- vacant O site near the boundary between non-crystalline SiO2 and non-crystalline InGaZnO4 (model 2), d_int = 0.4 Å (in a-SiO2, from interface #1): HISS (remark: one site in one model; includes a wider rearrangement of the stack; the same calculation in HSE06 missed its lab check) Fermi level above the amorphous InGaZnO4 VBM at which charge states +2 and 0 have equal formation energy 2.11 eV
- near-interfacial O_i defect in an a-Al2O3/a-InGaZnO4 stack, 2.3 Å into the amorphous Al2O3 from interface 1, bonded to 1 Al + 1 In + 1 O at charge +1, bonded to 2 Al + 1 In at charge -2: HSE06 (remark: one site in one model; a metastable level; the glass itself may hold the carrier; includes a wider rearrangement of the stack; the defect moves or rebonds away from this site; not converged with the cell's size; this method missed its lab check) Fermi level above the amorphous InGaZnO4 VBM at which charge states 0 and -1 have equal formation energy 1.75 eV, CTL (0/-1) depth below the a-InGaZnO4 CBM 0.87 eV, Fermi level above the amorphous Al2O3 VBM at which charge states 0 and -1 have equal formation energy 1.44 eV, CTL (0/-1) depth below the a-Al2O3 CBM 4.00 eV